First-principles data

| Formula | Symmetry | Case | Method | Remark | Total energy minus that of the C2 configuration in which 75% of pairs are unlike [meV per atom] |
|---|---|---|---|---|---|
| triclinic ordered Ge<sub>0.5</sub>Si<sub>0.5</sub>O<sub>2</sub> | P1, no. 1 | ordering with P1 symmetry, 25% of pairs unlike | LDA | doubtful: it includes the strain energy of another functional's geometry | -7.162 |